Computed values

| compound | space group | method | result |
|---|---|---|---|
| Fe2Sn3Sb (010) | Fmm2 | r2SCAN | E_vac − E_F 4.45 eV |
| Ta5N6 | P63/mcm | r2SCAN | calculated band gap 0.00 eV |